Crystal; Theory; Remark; Result
reaction MoCp(CO)(NO)* → MoCp(CO)* + NO* on Mo(111); rev-vdW-DF2; the saddle has no imaginary mode on a rigid slab; "Mo-N distance in the transition state (breaking bond) 3.15 Å; net Bader charge on the adsorbate in the transition state -2.93 e; zero-point correction to the forward barrier -0.14 eV"
decomposition of adsorbed MoO(NH3) to adsorbed MoO and NH3 over the Mo/N-terminated (001) surface of β-Mo2N; rev-vdW-DF2; -; "Mo-N distance in the transition state (breaking bond) 3.68 Å; magnitude of the transition state's imaginary frequency (rigid slab) 255 cm-1; net Bader charge on the adsorbate in the transition state -0.49 e; zero-point correction to the forward barrier -0.06 eV"